* a-InGaZnO₄, reaction Ga-O + H2 → Ga-H + H-O of one molecule with one Ga-O bond, at one 1.89 Å bond picked for a low transition state, with the attacked Ga bonded to 5 O, and the leaving O to 2 Ga and 1 Zn at angles of 96° and 149° to the bond, with the molecule beside it, before it reacts: r2SCAN+rVV10 (remark: a learned potential made the glass; other bonds change too) attacked-Ga Bader charge 1.93 e, Bader charge of the leaving oxygen -1.25 e, atoms-in-molecules (AIM) net charge of the molecule's attacking hydrogen -0.05 e, net atomic charge of the transferred H from Bader analysis 0.01 e